DFT results

| Crystal | Space group | Method | Near-Fermi-level density of states (DOS, window half-width ≈ 0.2 eV) [states/eV per atom] |
|---|---|---|---|
| ZrNi4Sn | F-43m | rev-vdW-DF2 | 1.006 |